Computed values

SrTiO₃ (perovskite, 4 f.u.) with Ca-for-Ti substitution (×1) and O vacancy (×1), most favorable arrangement found, cell and ions relaxed, space group Cm (No. 8), referred to pseudo-cubic axes a ≤ b ≤ c
functional: PBEsol on r²SCAN+rVV10 geometries
remark: not checked against measurements; the perovskite cell is partly reconstructed
mean Born dynamical charge of strontium in the a direction: 2.53 e
average Born dynamical charge of Sr along b: 2.45 e
average Born effective charge of Sr along the c axis: 2.45 e
mean Born dynamical charge of titanium in the a direction: 5.66 e
average Born dynamical charge of Ti along b: 5.56 e
average Born effective charge of Ti along the c axis: 4.77 e

perovskite SrHfO3 with 4 Ba for Sr in 8 formula units, one quasi-random cell, stress-free, space group Pmm2, pseudocubic axes a ≤ b ≤ c
functional: PBEsol on r²SCAN+rVV10 geometries
remark: not checked against measurements
mean Born dynamical charge of strontium in the a direction: 2.56 e
average Born dynamical charge of Sr along b: 2.52 e
average Born effective charge of Sr along the c axis: 2.69 e
mean Born dynamical charge of barium in the a direction: 2.68 e
average Born dynamical charge of Ba along b: 2.71 e
average Born effective charge of Ba along the c axis: 2.74 e

perovskite SrTiO3, (110) film clamped to the lattice of BaSnO3, space group Cc, pseudocubic axes a ≤ b
functional: PBEsol on r²SCAN+rVV10 geometries
remark: not checked against measurements
mean Born dynamical charge of strontium in the a direction: 2.53 e
average Born dynamical charge of Sr along b: 2.53 e
average Born effective charge of Sr along the c axis: 2.63 e
mean Born dynamical charge of titanium in the a direction: 6.00 e
average Born dynamical charge of Ti along b: 6.00 e
average Born effective charge of Ti along the c axis: 5.17 e

perovskite-type SrTiO₃ co-doped on the Ti sublattice with 1 Y and 1 Nb per 4 formula units, stress-free P1 cell, most stable ordering found, pseudocubic frame with a ≤ b ≤ c
functional: PBEsol on r²SCAN+rVV10 geometries
remark: not checked against measurements
mean Born dynamical charge of strontium in the a direction: 2.51 e
average Born dynamical charge of Sr along b: 2.53 e
average Born effective charge of Sr along the c axis: 2.58 e
mean Born dynamical charge of titanium in the a direction: 5.84 e
average Born dynamical charge of Ti along b: 5.83 e
average Born effective charge of Ti along the c axis: 5.71 e

RP-phase Sr₅Ti₄O₁₃, (001) film clamped to the lattice of SrRuO3, space group Ccc2, the ideal Ruddlesden-Popper cell's axes a ≤ b
functional: PBEsol on r²SCAN+rVV10 geometries
remark: not checked against measurements; its symmetry isn't settled
mean Born dynamical charge of strontium in the a direction: 2.48 e
average Born dynamical charge of Sr along b: 2.48 e
average Born effective charge of Sr along the c axis: 2.65 e
mean Born dynamical charge of titanium in the a direction: 7.11 e
average Born dynamical charge of Ti along b: 7.11 e
average Born effective charge of Ti along the c axis: 6.46 e

perovskite-type SrTiO₃ co-doped on the Ti sublattice with 1 Ga and 1 Ta per 4 formula units, stress-free P4 cell, most stable ordering found, pseudocubic frame with a ≤ b ≤ c
functional: PBEsol on r²SCAN+rVV10 geometries
remark: not checked against measurements
mean Born dynamical charge of strontium in the a direction: 2.53 e
average Born dynamical charge of Sr along b: 2.53 e
average Born effective charge of Sr along the c axis: 2.64 e
mean Born dynamical charge of tantalum in the a direction: 8.02 e
average Born dynamical charge of Ta along b: 8.02 e
average Born effective charge of Ta along the c axis: 6.40 e

RP-phase Sr₄Ti₃O₁₀, (001) film clamped to the lattice of SrRuO3, space group I4/mmm, the ideal Ruddlesden-Popper cell's axes a ≤ b
functional: PBEsol on r²SCAN+rVV10 geometries
remark: not checked against measurements
mean Born dynamical charge of strontium in the a direction: 2.47 e
average Born dynamical charge of Sr along b: 2.47 e
average Born effective charge of Sr along the c axis: 2.67 e
mean Born dynamical charge of titanium in the a direction: 7.10 e
average Born dynamical charge of Ti along b: 7.10 e
average Born effective charge of Ti along the c axis: 6.25 e

perovskite SrTiO3 with 2 Y for Sr and 1 Sr vacancy in 8 formula units, lowest arrangement found, stress-free, space group Pmm2, pseudocubic axes a ≤ b ≤ c
functional: PBEsol on r²SCAN+rVV10 geometries
remark: not checked against measurements
mean Born dynamical charge of strontium in the a direction: 2.50 e
average Born dynamical charge of Sr along b: 2.52 e
average Born effective charge of Sr along the c axis: 2.70 e
mean Born dynamical charge of yttrium in the a direction: 4.02 e
average Born dynamical charge of Y along b: 3.99 e
average Born effective charge of Y along the c axis: 3.58 e

RP-phase Sr₅Ti₄O₁₃, (001) film at +1% biaxial strain, space group Cmc21, the ideal Ruddlesden-Popper cell's axes a ≤ b
functional: PBEsol on r²SCAN+rVV10 geometries
remark: not checked against measurements; its symmetry isn't settled
mean Born dynamical charge of strontium in the a direction: 2.49 e
average Born dynamical charge of Sr along b: 2.49 e
average Born effective charge of Sr along the c axis: 2.65 e
mean Born dynamical charge of titanium in the a direction: 6.85 e
average Born dynamical charge of Ti along b: 6.85 e
average Born effective charge of Ti along the c axis: 6.47 e

RP-phase Sr₄Ti₃O₁₀, (001) film clamped to the lattice of SrVO3, space group Cmce, the ideal Ruddlesden-Popper cell's axes a ≤ b
functional: PBEsol on r²SCAN+rVV10 geometries
remark: not checked against measurements
mean Born dynamical charge of strontium in the a direction: 2.46 e
average Born dynamical charge of Sr along b: 2.46 e
average Born effective charge of Sr along the c axis: 2.67 e
mean Born dynamical charge of titanium in the a direction: 7.31 e
average Born dynamical charge of Ti along b: 7.31 e
average Born effective charge of Ti along the c axis: 5.93 e

SrTiO₃ in the perovskite structure with 1 La and 1 Sc substituting for Sr and Ti, respectively, per 8 f.u., one quasi-random cell, stress-free, space group R3, pseudocubic axes a ≤ b ≤ c
functional: PBEsol on r²SCAN+rVV10 geometries
remark: not checked against measurements
mean Born dynamical charge of strontium in the a direction: 2.56 e
average Born dynamical charge of Sr along b: 2.56 e
average Born effective charge of Sr along the c axis: 2.56 e
mean Born dynamical charge of lanthanum in the a direction: 4.19 e
average Born dynamical charge of La along b: 4.19 e
average Born effective charge of La along the c axis: 4.19 e

perovskite SrZrO3, (110) film at 0% biaxial strain, space group P-1, pseudocubic axes a ≤ b
functional: PBEsol on r²SCAN+rVV10 geometries
remark: not checked against measurements
mean Born dynamical charge of strontium in the a direction: 2.45 e
average Born dynamical charge of Sr along b: 2.51 e
average Born effective charge of Sr along the c axis: 2.51 e
mean Born dynamical charge of zirconium in the a direction: 5.94 e
average Born dynamical charge of Zr along b: 5.93 e
average Born effective charge of Zr along the c axis: 5.94 e

perovskite SrTiO3 with 1 Zr for Ti in 4 formula units, (110) film at 0% biaxial strain, space group P1, pseudocubic axes a ≤ b
functional: PBEsol on r²SCAN+rVV10 geometries
remark: not checked against measurements; for one orientation of the dopants
mean Born dynamical charge of strontium in the a direction: 2.51 e
average Born dynamical charge of Sr along b: 2.52 e
average Born effective charge of Sr along the c axis: 2.58 e
mean Born dynamical charge of zirconium in the a direction: 6.47 e
average Born dynamical charge of Zr along b: 6.47 e
average Born effective charge of Zr along the c axis: 6.59 e

Ruddlesden-Popper Sr2ZrO4, (001) film at +2% biaxial strain, space group P42/ncm, the ideal Ruddlesden-Popper cell's axes a ≤ b
functional: PBEsol on r²SCAN+rVV10 geometries
remark: not checked against measurements
mean Born dynamical charge of strontium in the a direction: 2.35 e
average Born dynamical charge of Sr along b: 2.35 e
average Born effective charge of Sr along the c axis: 2.62 e
mean Born dynamical charge of zirconium in the a direction: 5.76 e
average Born dynamical charge of Zr along b: 5.76 e
average Born effective charge of Zr along the c axis: 5.00 e

SrTiO₃ crystallized in a perovskite lattice, (001) film clamped to the lattice of SrMoO3, space group Ima2, pseudocubic axes a ≤ b
functional: PBEsol on r²SCAN+rVV10 geometries
remark: not checked against measurements
mean Born dynamical charge of strontium in the a direction: 2.58 e
average Born dynamical charge of Sr along b: 2.58 e
average Born effective charge of Sr along the c axis: 2.51 e
mean Born dynamical charge of titanium in the a direction: 6.33 e
average Born dynamical charge of Ti along b: 6.33 e
average Born effective charge of Ti along the c axis: 7.13 e

perovskite SrTiO3, (001) film clamped to the lattice of SrNbO3, space group Ima2, pseudocubic axes a ≤ b
functional: PBEsol on r²SCAN+rVV10 geometries
remark: not checked against measurements
mean Born dynamical charge of strontium in the a direction: 2.60 e
average Born dynamical charge of Sr along b: 2.60 e
average Born effective charge of Sr along the c axis: 2.49 e
mean Born dynamical charge of titanium in the a direction: 5.74 e
average Born dynamical charge of Ti along b: 5.74 e
average Born effective charge of Ti along the c axis: 6.93 e

perovskite SrTiO3, (001) film clamped to the lattice of SrIrO3, space group Ima2, pseudocubic axes a ≤ b
functional: PBEsol on r²SCAN+rVV10 geometries
remark: not checked against measurements
mean Born dynamical charge of strontium in the a direction: 2.57 e
average Born dynamical charge of Sr along b: 2.57 e
average Born effective charge of Sr along the c axis: 2.52 e
mean Born dynamical charge of titanium in the a direction: 6.67 e
average Born dynamical charge of Ti along b: 6.67 e
average Born effective charge of Ti along the c axis: 7.20 e

perovskite-type SrTiO₃ in which hafnium replaces 1 of the titanium atoms in 4 formula units, biaxially strained (001) film, ε = 0%, space group P1, pseudo-cubic frame with a ≤ b
functional: PBEsol on r²SCAN+rVV10 geometries
remark: not checked against measurements; for one orientation of the dopants
mean Born dynamical charge of strontium in the a direction: 2.51 e
average Born dynamical charge of Sr along b: 2.52 e
average Born effective charge of Sr along the c axis: 2.60 e
mean Born dynamical charge of hafnium in the a direction: 6.38 e
average Born dynamical charge of Hf along b: 6.38 e
average Born effective charge of Hf along the c axis: 6.48 e

perovskite-type SrTiO₃ in which hafnium replaces 7 of the titanium atoms in 8 formula units, one quasi-random atomic arrangement, vanishing stress tensor, symmetry P-1, pseudo-cubic axes a, b, c from shortest to longest
functional: PBEsol on r²SCAN+rVV10 geometries
remark: not checked against measurements
mean Born dynamical charge of strontium in the a direction: 2.49 e
average Born dynamical charge of Sr along b: 2.53 e
average Born effective charge of Sr along the c axis: 2.54 e
mean Born dynamical charge of hafnium in the a direction: 5.84 e
average Born dynamical charge of Hf along b: 5.83 e
average Born effective charge of Hf along the c axis: 5.83 e

RP-phase Sr₃Ti₂O₇, (001) film coherently strained by +0.5% in plane, I4/mmm, undistorted RP cell frame with a ≤ b
functional: PBEsol on r²SCAN+rVV10 geometries
remark: not checked against measurements
mean Born dynamical charge of strontium in the a direction: 2.44 e
average Born dynamical charge of Sr along b: 2.44 e
average Born effective charge of Sr along the c axis: 2.69 e
mean Born dynamical charge of titanium in the a direction: 7.03 e
average Born dynamical charge of Ti along b: 7.03 e
average Born effective charge of Ti along the c axis: 5.89 e

SrTiO₃ in the perovskite structure with 6 Y and 6 Al substituting for Sr and Ti, respectively, per 8 f.u., single SQS realization in space group Pm, no external stress, a ≤ b ≤ c in the pseudocubic frame
functional: PBEsol on r²SCAN+rVV10 geometries
remark: not checked against measurements
mean Born dynamical charge of strontium in the a direction: 2.46 e
average Born dynamical charge of Sr along b: 2.62 e
average Born effective charge of Sr along the c axis: 2.80 e
mean Born dynamical charge of yttrium in the a direction: 3.84 e
average Born dynamical charge of Y along b: 4.04 e
average Born effective charge of Y along the c axis: 3.81 e

Ruddlesden-Popper Sr₃Ti₂O₇ supercell (2 f.u.) in which Ba replaces 2 of the Sr atoms, lowest arrangement found, stress-free, space group I4/mmm, the ideal Ruddlesden-Popper cell's axes a ≤ b
functional: PBEsol on r²SCAN+rVV10 geometries
remark: not checked against measurements
mean Born dynamical charge of strontium in the a direction: 2.36 e
average Born dynamical charge of Sr along b: 2.36 e
average Born effective charge of Sr along the c axis: 2.98 e
mean Born dynamical charge of barium in the a direction: 2.83 e
average Born dynamical charge of Ba along b: 2.83 e
average Born effective charge of Ba along the c axis: 2.29 e

perovskite-type SrTiO₃ in which zirconium replaces 6 of the titanium atoms in 8 formula units, single stress-free SQS cell, P21, axes apc ≤ bpc ≤ cpc
functional: PBEsol on r²SCAN+rVV10 geometries
remark: not checked against measurements
mean Born dynamical charge of strontium in the a direction: 2.53 e
average Born dynamical charge of Sr along b: 2.54 e
average Born effective charge of Sr along the c axis: 2.47 e
mean Born dynamical charge of zirconium in the a direction: 6.11 e
average Born dynamical charge of Zr along b: 6.11 e
average Born effective charge of Zr along the c axis: 5.97 e

SrTiO₃ in the perovskite structure with 1 La and 1 Al substituting for Sr and Ti, respectively, per 4 f.u., energetically most favorable arrangement found, (001) epilayer at -3% biaxial strain, P2 space group, pseudocubic frame with a ≤ b
functional: PBEsol on r²SCAN+rVV10 geometries
remark: not checked against measurements; for one orientation of the dopants
mean Born dynamical charge of strontium in the a direction: 2.57 e
average Born dynamical charge of Sr along b: 2.49 e
average Born effective charge of Sr along the c axis: 2.68 e
mean Born dynamical charge of lanthanum in the a direction: 4.09 e
average Born dynamical charge of La along b: 4.39 e
average Born effective charge of La along the c axis: 4.41 e

(001)-stacked superlattice of SrO and BaO, both in the sodium chloride structure, 3/1 cation-plane stacking, stress-free, P4/mmm, pseudocubic a ≤ b
functional: PBEsol on r²SCAN+rVV10 geometries
remark: not checked against measurements
mean Born dynamical charge of strontium in the a direction: 2.43 e
average Born dynamical charge of Sr along b: 2.43 e
average Born effective charge of Sr along the c axis: 2.50 e
mean Born dynamical charge of barium in the a direction: 2.89 e
average Born dynamical charge of Ba along b: 2.89 e
average Born effective charge of Ba along the c axis: 2.55 e

SrTiO₃ crystallized in a perovskite lattice, (001)-oriented film under -0.5% biaxial strain, space group I4cm, pseudocubic setting with a ≤ b
functional: PBEsol on r²SCAN+rVV10 geometries
remark: not checked against measurements
mean Born dynamical charge of strontium in the a direction: 2.53 e
average Born dynamical charge of Sr along b: 2.53 e
average Born effective charge of Sr along the c axis: 2.58 e
mean Born dynamical charge of titanium in the a direction: 7.27 e
average Born dynamical charge of Ti along b: 7.27 e
average Born effective charge of Ti along the c axis: 6.97 e

a (001) superlattice of perovskite SrTiO3 and BaZrO3, 3 and 1 cation planes in turn, stress-free, space group Pc, pseudocubic axes a ≤ b
functional: PBEsol on r²SCAN+rVV10 geometries
remark: not checked against measurements
mean Born dynamical charge of strontium in the a direction: 2.56 e
average Born dynamical charge of Sr along b: 2.56 e
average Born effective charge of Sr along the c axis: 2.53 e
mean Born dynamical charge of barium in the a direction: 2.73 e
average Born dynamical charge of Ba along b: 2.73 e
average Born effective charge of Ba along the c axis: 2.91 e